We ran r2SCAN on HSE06 geometries on Si on Al's site next to a vacancy of Al in wurtzite AlN (P63mc) (charge +1, spin 3/2, about C1 symmetry, nucleus: Al with 4 N at 1.87 to 1.89 Å, 1.88 Å from the atom with the most spin) (remark: the ground state is unsure; the isotropic part lacks core polarization) and found that its isotropic ²⁷Al HFCC is -9.77 MHz and its axial part b of the aluminum-27 hyperfine interaction (A∥ = A_iso + 2b) is 0.30 MHz.

When Os substituting for Al in alpha-aluminum oxide (charge +3, spin 1, about C1 symmetry, nucleus: Al with 6 O at 1.78 to 2.17 Å, 2.92 Å from the atom with the most spin) is calculated with DD-PBE0 on HSE06 geometries (remark: the isotropic part lacks core polarization), the isotropic ²⁷Al HFCC is 5.79 MHz and the axial part b of the aluminum-27 hyperfine interaction (A∥ = A_iso + 2b) is 1.11 MHz.